Computed values

Formula	Case	Theory	Remark	Quadrupole interaction constant eQV_zz/h for zirconium-91 [MHz]
monoclinic ZrO2	complex of the O vacancy and Nb replacing Zr, charge -1, spin 1, on the O site with 4 Zr at a mean 2.21 Å, about C1 symmetry, nucleus: Zr with 6 O at 2.01 to 2.32 Å, 3.3 Å from the atom with the most spin	PBEsol on HSE06 geometries	not checked against measurements	-24.5